Calculated properties

With scalar-relativistic ωB97M-V, we obtain for a two-atom system of uncharged Sn and Pt in free space (lowest electronic state found, relative to the separate atoms) (remark: not checked against measurements; lacks spin-orbit coupling, which matters here) a potential energy of interaction with the atoms 1.1 Å apart of 200.9 eV, a potential energy of interaction with the atoms 1.2 Å apart of 129.8 eV, a potential energy of interaction with the atoms 1.3 Å apart of 84.03 eV, a potential energy of interaction with the atoms 1.4 Å apart of 53.33 eV, a potential energy of interaction with the atoms 1.5 Å apart of 32.67 eV and a potential energy of interaction with the atoms 1.6 Å apart of 19.07 eV. With scalar-relativistic Hartree-Fock, we obtain for a two-atom system of uncharged Ne and Zn in free space (lowest electronic state found, relative to the separate atoms) (remark: not checked against measurements) a potential energy of interaction with the atoms 0.15 Å apart of 10104.5 eV, a potential energy of interaction with the atoms 0.2 Å apart of 5761.9 eV, a potential energy of interaction with the atoms 0.25 Å apart of 3659.2 eV, a potential energy of interaction with the atoms 0.3 Å apart of 2440.2 eV, a potential energy of interaction with the atoms 0.35 Å apart of 1639.1 eV and a potential energy of interaction with the atoms 0.4 Å apart of 1132.8 eV.